Q: What does HSE06 ΔSCF on r²SCAN+rVV10 geometries give for a C atom (in a molecule with no bond to the surface; bonded to 3 H and C; one of 6 alike) of intact adsorbed SiH2(NHtBu)2 on amorphous SiO2 with 4.1 OH per nm² (coverage 0.69 per nm²) (remark: its lab check passed, but had no case like this; one small patch, and a learned potential made the glass; the surface is metastable, as it has a lower form)?
A: The binding energy E_b of the carbon 1s level with respect to the vacuum level of the surface without adsorbates (calibrated to one measured line) is 289.89 eV.

Q: What does DFT-r2SCAN give for an O atom (bonded to 2 Ga and 2 Zn; to 1 Ga and 2 Zn without the defect; 2.93 Å from the defect) at an O vacancy (charge +2; the missing O was bonded to 2 Ga and 1 Zn; nearest metals Zn at 1.8 Å, Ga at 2.2 Å, Ga at 2.3 Å, Zn at 2.9 Å and Zn at 3.4 Å) in a-InGaZnO4 (remark: such values missed their lab check; a learned potential made the glass)?
A: The ¹⁷O quadrupole coupling constant (C_Q) is -2.65 MHz and the asymmetry parameter of the nuclear quadrupole interaction is 0.86.

Q: What does PBEsol ΔSCF on r²SCAN+rVV10 geometries give for a Si atom (bonded to N and 3 C; one of 2 alike) of intact adsorbed SiMe3(NHSiMe3) on pristine p(2×2)-reconstructed Si(100) with buckled dimers (0.85 nm⁻² coverage) (remark: not checked against measurements; at best metastable, as a reacted form is lower)?
A: The core-level Si 2p3/2 binding-energy shift (relative to Si bonded to N and 3 C in gaseous SiMe3(NHSiMe3)) is 0.64 eV.

Task: estimate the r²SCAN ΔSCF on r²SCAN+rVV10 geometries result for a C atom (in CH3; bonded to 3 H, and to Al of the surface) of reacted InMe3 (split into C2H6In (on F) and CH3 (on Al)) on amorphous Al2O3 with 7.2 F per nm² (coverage 0.90 per nm²) (remark: its lab check passed, but had no case like this; one small patch, and a learned potential made the glass; the surface is metastable, as it has a lower form; other products may be lower).
Answer: binding energy E_b of the carbon 1s level with respect to the vacuum level of the surface without adsorbates (calibrated to one measured line) 290.33 eV

Q: What does r²SCAN on HSE06 geometries give for a Li_i center in monoclinic HfO2 (charge 0, spin 1/2, about C1 symmetry, nucleus: O with 4 Hf at 2.13 to 2.25 Å, 3.82 Å from the atom with the most spin) (remark: this charge is never the stable one)?
A: The oxygen-17 quadrupole coupling constant (QCC) is -0.72 MHz and the atomic spin population (Voronoi partitioning) is 0.045 electrons.

Task: estimate the CCSD(T)//ωB97X-D3(BJ) result for the gas-phase dissociation Hdmae → (CH3)2NCHCH2OH + H (parent molecule: 2-dimethylaminoethanol) (remark: not checked against measurements).
Answer: bond dissociation energy at 0 K 3.92 eV

Task: estimate the r²SCAN+rVV10 result for benzotriazole adsorbed on bare W(110) (0.88 intact molecules per nm²) (remark: this method missed its lab check).
Answer: binding energy to the surface (negative if bound) -4.29 eV

Task: estimate the rev-vdW-DF2//r²SCAN+rVV10 result for the etch step *Si + *NH2 + HF(g) → *Si-F + NH3(g) (HF turning NH2 into NH3; once the site has reacted with 2 HF) on clean β-Si3N4(0001) surface (A_cell = 1.50 nm²) (remark: not checked against measurements; other bonds change too; the surface is metastable, as it has a lower form).
Answer: E(separated products) − E(separated reactants) -0.35 eV

Task: estimate the optB88-vdW//rev-vdW-DF2 result for the reaction Ru(PhEt)(chd)* → Ru(cyclo[CH2CHCHCHCHCH])(PhEt)* + H* on Ru(0001) precovered with 5.0 H per nm² (1.59 nm² cell, PhEt: ethylbenzene, chd: 1,3-cyclohexadiene) (remark: the same calculation in rev-vdW-DF2 missed its lab check on clean surfaces' barriers; the search may have missed a lower arrangement of the layer).
Answer: activation barrier relative to the adsorbed reactant 1.08 eV and change in transition-state energy from the clean surface, with both energies relative to the gas 0.10 eV

Q: What does r²SCAN+rVV10//rev-vdW-DF2 give for cyclo[CH2CH2CH2CHCH] on Ni-terminated δ-Ni2Si(100) (axes b < a < c) (remark: the same calculation in rev-vdW-DF2 missed its lab check on binding energies)?
A: The harmonic-oscillator adsorption free energy at 10 Pa, 200 °C is -0.46 eV, the harmonic-oscillator adsorption free energy at 10 Pa, 300 °C is -0.19 eV and the harmonic-oscillator adsorption free energy at 10 Pa, 400 °C is 0.08 eV.